- rearranged bare (0001) surface of β-Si3N4 after chlorine replaces 0.7 nitrogen atoms per square nanometer in a ratio of 3 Cl to one N, 1.50 nm² cell: HSE06//r2SCAN+rVV10 (remark: a rebuilt layer, which a real surface needn't reach) valence band maximum of the slab's upper half relative to vacuum -7.14 eV, LUMO level of the upper half of the slab relative to vacuum -3.10 eV
- AlN(0001) with 75% of the surface Al atoms terminated by NH2 and 25% by NH3, after replacement of 1.0 NH2/nm² with F, 1.00 nm² cell: r2SCAN+rVV10 (remark: the polar slab has an unscreened field) valence band maximum of the slab's upper half relative to vacuum -5.41 eV, LUMO level of the upper half of the slab relative to vacuum -1.00 eV
- originally adsorbate-free Si(100) with buckled dimer rows in p(2×2) order, with 1.7 Br nm⁻² added by adsorption, 1.18 nm² cell: r2SCAN+rVV10 (remark: this method missed its lab check on level shifts) valence band maximum of the slab's upper half relative to vacuum -5.56 eV, LUMO level of the upper half of the slab relative to vacuum -5.01 eV
- α-cristobalite SiO2(101) with 4.9 single silanols per nm², after replacing 4.9 OH per nm² by F, 1.63 nm² cell: r2SCAN+rVV10 valence band maximum of the slab's upper half relative to vacuum -9.39 eV, LUMO level of the upper half of the slab relative to vacuum -2.31 eV
- fluorinated HfO2(-111) (monoclinic, rearranged, with F) following O → 2 F substitution at 3.1 sites/nm², 1.31 nm² cell: r2SCAN+rVV10 (remark: a rebuilt layer, which a real surface needn't reach) valence band maximum of the slab's upper half relative to vacuum -9.95 eV, LUMO level of the upper half of the slab relative to vacuum -4.31 eV
- Si0.5Ge0.5(100)-(2×1), one Cl per dimer atom, with 0.8 Cl per nm² then replaced by F, 1.23 nm² cell: HSE06//r2SCAN+rVV10 (remark: one random arrangement of the alloy; r2SCAN+rVV10 missed its lab check on level shifts) valence band maximum of the slab's upper half relative to vacuum -6.66 eV, LUMO level of the upper half of the slab relative to vacuum -4.97 eV